single Cu adatom at an A-type step on Cu(111) with Al in every other edge site / RPBE (remark: the same calculation in r2SCAN+rVV10 missed its lab check on metal adatoms; the added element's arrangement is assumed) / adatom adsorption energy at the lower step edge, referenced to the isolated atom (negative if bound) -2.916 eV